Calculated properties

bond scission in SiHI3* yielding SiI3* + H* on Si-terminated HfSi(210) (axes chosen so that b < c < a) was studied in optB88-vdW//rev-vdW-DF2 (remark: the same calculation in rev-vdW-DF2 missed its lab check; an adsorbate has partly split; it probably has a faster way to split; only an estimate, as no saddle converged; further bonds break past the saddle), where its activation energy (E_a) relative to the adsorbed reactant state equals 0.97 eV. The band of the O-H stretch of hydrogen-bonded OH bonded to Si (the higher in wavenumber of 2 such; one mode per cell) at the reacting site after the step O-MoCl4* + H2O → O-MoCl3(OH)* + HCl (earlier: MoCl5 binds at O-H and loses Cl as HCl) on α-cristobalite SiO2(101) with 4.9 single silanols per nm² (1.6 nm² cell) was studied in rev-vdW-DF2 (remark: not checked against measurements; the product may have lower forms), where its out-of-plane IR intensity per cell equals 150 km/mol. Within PBEsol on HSE06 geometries, Fe on Si's site in 3C-SiC in F-43m (3C polytype, charge 0, spin 2, about C3v symmetry, nucleus: Si with 4 C at 1.88 to 1.90 Å, 3.09 Å from the atom with the most spin, mean of 3 alike) (remark: may be spin-contaminated) is found to have a net spin within the atom's Voronoi cell of 0.022 electrons. Within HSE06 on r²SCAN geometries, a Zn atom (bonded to 4 O; 3.47 Å from the defect) at interstitial H (charge +1; as a hydroxyl; nearest metals Ga at 2.5 Å, Zn at 2.6 Å, Zn at 2.9 Å, Zn at 2.9 Å and Zn at 3.0 Å) in a-Ga-Zn-O (cation ratio Ga:Zn = 1:5) (remark: such values missed their lab check; a learned potential made the glass) is found to have a ⁶⁷Zn C_Q of 22.5 MHz. a free-standing (001) film of 6 cation layers cut from monoclinic (P21/c) HfO2 (2×1 cell, bare, doped with 1 Nb for Hf and 1 N for O per 53 Å² cell, dopants in the outermost cation layer) was studied in r²SCAN+rVV10 (remark: not checked against measurements), where its mean doping-induced bond-vector change in cation layer 1 from the dopant-side face equals 0.47 angstrom, its mean doping-induced bond-vector change in cation layer 2 from the dopant-side face equals 0.16 angstrom, its mean doping-induced bond-vector change in cation layer 3 from the dopant-side face equals 0.07 angstrom, its mean doping-induced bond-vector change in cation layer 4 from the dopant-side face equals 0.03 angstrom, its mean doping-induced bond-vector change in cation layer 5 from the dopant-side face equals 0.01 angstrom and its mean doping-induced bond-vector change in cation layer 6 from the dopant-side face equals 0.01 angstrom. A Re substitutional on Hf (Re_Hf) in zircon-type HfSiO4 (best-case growth conditions for incorporation, μ_Re = 0 eV and μ_Hf = -6.71 eV with the elemental standard states as zero) was studied in r²SCAN with HSE06 band edges (remark: not checked against measurements), where its formation energy E_f of the defect with charge +3 for a Fermi level at the top of the valence band equals -3.27 eV, its formation energy E_f of the defect with charge +2 for a Fermi level at the top of the valence band equals -2.28 eV, its formation energy E_f of the defect with charge +1 for a Fermi level at the top of the valence band equals -0.19 eV, its formation energy E_f of the defect with charge 0 for a Fermi level at the top of the valence band equals 2.95 eV, its formation energy E_f of the defect with charge -1 for a Fermi level at the top of the valence band equals 7.53 eV and its formation energy E_f of the defect with charge -2 for a Fermi level at the top of the valence band equals 13.57 eV. Within DFT (r2SCAN), a Ga atom (bonded to 5 O; 3.94 Å from the defect) at an O vacancy (charge 0; the missing O was bonded to 2 In, 1 Ga and 1 Zn; nearest metals Ga at 2.2 Å, Zn at 2.2 Å, In at 2.3 Å, In at 2.6 Å and In at 3.0 Å) in amorphous indium gallium zinc oxide with an atomic ratio of In:Ga:Zn = 2:1:1 (remark: such values missed their lab check; a learned potential made the glass; includes a lasting rearrangement of the glass) is found to have a ⁷¹Ga NMR quadrupolar coupling parameter C_Q of 9.7 MHz and a quadrupolar asymmetry parameter η_Q of 0.45. Within r²SCAN+rVV10, an O atom (bonded to C; O-C 1.18 Å; one of 2 alike) of intact adsorbed dicobalt hexacarbonyl tert-butylacetylene on Ir(111), with a quarter layer of O in fcc hollows (2×2) (coverage 0.98 per nm²) (remark: at best metastable, as a reacted form is lower) is found to have a height h above the top non-H atom of the adsorbate-free slab of 1.4 angstrom. Within HSE06 on r²SCAN geometries, GaN (P63mc) with Sn on 6.25% of the N sites (2.7×10²¹ cm⁻³) (periodic array of neutral dopants, at the undoped r2SCAN lattice, no spin-orbit coupling) (remark: not checked against measurements) is found to have a band velocity relative to the undoped band's, corrected for the dopant array's band folding, valence band, at the level one hole per dopant would reach of 0.94, a retained spectral weight of the unfolded valence band at the energy corresponding to one hole per dopant of 53 %, a tin share of the valence band at the level one hole per dopant would reach of 0.2 % and an undoped-host share of the valence band on the replaced atom at the Fermi level for one hole per dopant of 4.8 %. Within r²SCAN with semicore states, a Zn atom (bonded to 5 O at 2.02 to 2.37 Å) in a-In-Zn-O (cation ratio In:Zn = 2:1) (pristine structure from quench run 7) (remark: such values missed their lab check; a learned potential made the glass) is found to have a ⁶⁷Zn C_Q of 15.2 MHz. Within DD-PBE0 on HSE06 geometries, a Mg substitutional on B neighboring a H interstitial defect (Mg_B–H_i) in cubic BN (charge +1, spin 1/2, about Cs symmetry, nucleus: N with 3 B at 1.52 Å and 1 Mg at 1.86 Å, with the most spin) (remark: probably depends on the cell's size; the sign means little, as η is near 1) is found to have a quadrupolar coupling constant C_Q for nitrogen-14 of 0.16 MHz. SiH3SiH2 adsorbed on Ru/Si-terminated CsCl-type RuSi(110) precovered with 3.1 PF3 per nm² (0.97 nm² cell) was studied in RPBE//rev-vdW-DF2 (remark: the same calculation in rev-vdW-DF2 missed its lab check on clean surfaces; an adsorbate has partly split; a bond is so stretched that an adsorbate may be little more than its pieces; an adsorbed state may be short-lived), where its adsorption energy penalty vs. the clean surface (positive = weaker binding) equals 0.77 eV. An O atom (neighbours Ga at 1.89 Å (which has 3 O), In at 2.14 Å (5 O), In at 2.29 Å (5 O), In at 2.29 Å (6 O); 2.27 Å from the defect) at an O vacancy (charge 0; the missing O was bonded to 2 In and 1 Ga; nearest metals Ga at 1.5 Å, In at 1.6 Å, In at 2.3 Å, In at 3.2 Å and In at 3.5 Å) in amorphous indium gallium zinc oxide with an atomic ratio of In:Ga:Zn = 10:1:1 was studied in r²SCAN with half a core hole (remark: such values missed their lab check; a learned potential made the glass), where its defect-induced shift of the same atom's O K-edge onset equals -0.68 eV and its E_centroid(with defect) − E_centroid(without defect) for the same atom's O K-edge absorption equals -0.46 eV. Argon trapped by the carbon vacancy in tantalum carbide (TaC) in Fm-3m, No. 225 (Ar coordinated by 6 Ta and 12 C, vacancy formation energy included, Ar referenced to Ar gas and removed C to elemental C) was studied in r²SCAN+rVV10 on rescaled r²SCAN geometries (remark: not checked against measurements), where its solution energy without ZPE correction equals 9.66 eV and its zero-point-corrected dissolution energy (zero-point term from r²SCAN) equals 9.71 eV. a short-circuited Fe(001)/BaTiO3(001)/Fe(001) capacitor with a tetragonal P4mm film (16 cation planes thick, ending in TiO2 below and BaO above, bcc Fe strained to fit the film, abrupt single-domain model, polarized away from the top interface, at the interface that the polarization points away from) was studied in r²SCAN+rVV10 (remark: not checked against measurements), where its areal number density of film O to electrode Fe contacts equals 6.4 per nm², its minimum distance between O in the film and Fe in the electrode equals 1.93 angstrom, its mean contact distance d(O_film–Fe_electrode) equals 1.93 angstrom, its areal number density of film Ba to electrode Fe contacts equals 31.8 per nm², its minimum distance between Ba in the film and Fe in the electrode equals 2.79 angstrom and its mean contact distance d(Ba_film–Fe_electrode) equals 3.43 angstrom. Within r²SCAN+rVV10//rev-vdW-DF2, the reaction SiH3CH3* → SiH2CH3* + H* on Co/Si-terminated CoSi(100) precovered with 1.9 (EtCp) per nm² (1.56 nm² cell) (remark: the same calculation in rev-vdW-DF2 missed its lab check on clean surfaces' barriers; the slab's lower magnetic state isn't used) is found to have a reverse E_a relative to isolated adsorbed products of 0.52 eV and a saddle-point energy with respect to the gaseous reactant of -1.20 eV. the reaction W(C6H6)2(g) + 12/17 (CH3)3CNH2(g) → W(s) + 42/17 chd(g) + 6/17 N2(g) (chd: 1,3-cyclohexadiene) was studied in CCSD(T) with measured sublimation enthalpies, where its heat of reaction at 298 K (ΔH) equals -0.35 eV. Within HISS, O on N's site in Si2N2O in Cmc21 (net spin 0 μB at charge +1 and 1 μB at charge 0) (remark: one charge is never the lowest (negative U); from an extrapolated curve; such values missed their lab check) is found to have a Franck–Condon shift d_FC in charge state 0, from the geometry of charge state +1 of 3.28 eV. A vacant Al site (Va_Al) in theta-Al2O3 in C2/m, No. 12 (Al sublattice position coordinated by 4 O atoms, mean separation 1.77 Å, total spin magnetization 2 μB (charge state -1), 1 μB (charge state -2), metastable state of the -1 defect) was studied in DD-r²SCAN (remark: from an extrapolated curve; such barriers missed their lab check, and real ones can be far lower), where its classical activation energy for hole capture at charge -2, from the CC diagram equals 0.26 eV. Within rev-vdW-DF2, the elementary step NH3* ⟶ NH2* + H* on a Ru(10-15) surface precovered with 2,3-dimethylbutadiene at 1.2 nm⁻² (1.69 nm² cell, dmbd: 2,3-dimethylbutadiene) (remark: this method missed its lab check on clean surfaces' barriers; the clean surface's cell may differ in width) is found to have a coverage-induced shift of the transition-state energy from its clean-surface value, both relative to the gas phase of 0.04 eV. Within PBEsol on r²SCAN geometries, an Ru atom inserted into amorphous WO3 (charge state q = +3, electron chemical potential at midgap, average over the cells' most stable sites) (remark: not checked against measurements; a learned potential made the glass; the glass settled further in some cells) is found to have a solution energy relative to bulk Ru of -0.53 eV and a solution energy relative to a free Ru atom of -8.30 eV. Within hybrid DFT (HSE06), an Au substitutional neighboring a Ge substitutional (Au_Si–Ge_Si) in diamond cubic Si in Fd-3m, No. 227 (M_tot = 2 μ_B at q = +1, M_tot = 3 μ_B at q = 0) (remark: the spin is unsure; such values missed their lab check) is found to have a Franck–Condon shift d_FC in charge state +1, from the geometry of charge state 0 of 0.10 eV, a Huang-Rhys parameter for charge state +1, from the relaxed geometry of charge state 0 of 5.0, an effective phonon energy ħΩ in charge state +1, along the +1/0 configuration coordinate of 20 meV, a Franck–Condon shift d_FC in charge state 0, from the geometry of charge state +1 of 0.10 eV, a Huang-Rhys parameter for charge state 0, from the relaxed geometry of charge state +1 of 4.9 and an effective phonon energy ħΩ in charge state 0, along the +1/0 configuration coordinate of 20 meV. Within DD-PBE0 on HSE06 geometries, an O substitutional on P neighboring a Si substitutional on In (O_P–Si_In) in zinc blende InP (charge +1, spin 1/2, about Cs symmetry, nucleus: Si with 1 O at 1.62 Å and 3 P at 2.30 to 2.37 Å, part of the defect, 4.22 Å from the atom with the most spin) (remark: this charge is never the stable one) is found to have a net spin within the atom's Voronoi cell of 0.013 electrons. Within optB88-vdW//rev-vdW-DF2, Pt(C2H4)F5* dissociation into PtF5* and C2H4* on Pt(111) (remark: this method puts whole depositions too far uphill) is found to have an energy change of the surface reaction, each species adsorbed on its own of -0.36 eV. A C atom (in C12H33HfN4; bonded to 3 H and N; C-N 1.48 Å) of reacted Hf(NEtMe)4 (turned into C12H33HfN4 (with H from the slab, on O)) on hydroxylated bixbyite In2O3(111), with 3.4 bridging OH per nm² (coverage 0.56 per nm²) was studied in PBEsol ΔSCF on r²SCAN+rVV10 geometries (remark: not checked against measurements; other products may be lower), where its carbon 1s core-electron binding-energy shift relative to C bonded to 3 H and N in gaseous Hf(NEtMe)4, averaged over 4 such atoms equals -0.24 eV. Within r²SCAN ΔSCF on r²SCAN+rVV10 geometries, a Cl atom (bonded to Hf, and to La of the surface) of intact adsorbed HfCl4 on (0001)-oriented hexagonal La2O3 with a hydroxylated surface carrying 10.0 OH sites per nm² (areal coverage of 0.83 per square nanometer) (remark: its lab check passed, but had no case like this; one of several forms of this termination; the surface is metastable, as it has a lower form; a bond of the surface opens; a little less sure, as it converged slowly) is found to have a Cl 2p3/2 core ionization energy (relative to the vacuum level of the surface with no adsorbate, calibrated using one experimental peak) of 202.40 eV. Within HISS, Ba on Hf's site next to F on O's site in monoclinic HfO2 in P21/c (on the O site with 3 Hf neighbours at a mean 2.08 Å, net spin 1 μB at charge -2 and 0 μB at charge -3) (remark: it has rearranged away from the named sites; one charge is never the lowest (negative U); this method missed its lab check) is found to have an E(3-/2-) - E_VBM of 6.31 eV and an E_CBM - E(3-/2-) of 0.27 eV. N on O's site near the interface of amorphous HfO2 on amorphous InGaZn4O7 (2.8 Å into the amorphous HfO2 from interface 2, at a site bonded to 3 Hf + 1 Zn) was studied in hybrid DFT (HSE06) (remark: one site in one model; includes a wider rearrangement of the stack; not converged with the cell's size; this method missed its lab check), where its Fermi level above the amorphous HfO2 VBM at which charge states +2 and +1 have equal formation energy equals 1.89 eV, its (+2/+1) charge transition level below the CBM of amorphous HfO2 equals 3.67 eV, its Fermi level above the amorphous InGaZn4O7 VBM at which charge states +1 and -1 have equal formation energy equals 2.12 eV, its (+1/-1) charge transition level below the CBM of amorphous InGaZn4O7 equals 0.36 eV, its Fermi level above the amorphous HfO2 VBM at which charge states +1 and -1 have equal formation energy equals 2.05 eV and its (+1/-1) charge transition level below the CBM of amorphous HfO2 equals 3.50 eV. An ordered monolayer of the thiol C18H38S (R-SH → RS* + ½ H2, R = octadecyl) on bare Cu(110) (4.46 molecules per nm², 2 per cell) was studied in r²SCAN+rVV10 on rev-vdW-DF2 geometries (remark: this kind of calculation missed its lab check; without the metal adatoms that real thiolates bind; such changes were mostly too negative; a thicker slab binds a little more weakly), where its overlayer-induced change in work function ΔW equals -0.60 eV. the dissociation of adsorbed HCOOH into adsorbed HCOO and H on Mo(110) at an EtCp precoverage of 2.3 nm⁻² (1.75 nm² surface supercell) was studied in harmonic transition-state theory on RPBE//rev-vdW-DF2, where its log10 of the forward rate coefficient in s⁻¹ at 200 °C equals 9.9, its log10 of the forward rate coefficient in s⁻¹ at 300 °C equals 10.5, its log10 of the forward rate coefficient in s⁻¹ at 400 °C equals 10.9 and its log10(k_rev/s⁻¹) at 300 °C, per site at unit coverages equals 4.1. a bilayer of WSiGeN4 (N-Si-N-W-N-Ge-N from the bottom) on WSi2N4 in AbBcBbA BaAcAaB stacking (stacking notation starts at the bottom, capitals mark anions, common in-plane lattice imposed on the layers) was studied in DFT-LDA (remark: not checked against measurements), where its valence-band maximum (VBM) vs. vacuum above the slab equals -5.746 eV and its E_CBM − E_vac (top side) equals -3.947 eV. Within DFT (r2SCAN), phosphorus on the sulfur sublattice at the S-core 30° Shockley partial dislocation in zinc sulfide (ZnS) in F-43m, No. 216 (Burgers vector 1/6⟨112⟩, line along ⟨110⟩, glide plane (111), core structure: glide set, unreconstructed, one defect per 15.2 Å of line) (remark: this method missed its lab check in Si; includes the potential of a charged line, which depends on the cell) is found to have a binding energy to the dislocation (positive = attractive) at a Fermi level 0.99 eV above the VBM of 1.41 eV and a binding energy to the dislocation (positive = attractive) at a Fermi level 2.47 eV above the VBM of -0.29 eV.